First-principles data

[rev-vdW-DF2] BaBrI (P3m1): elastic constant C33 = 10.64 GPa, elastic constant C44 = 5.37 GPa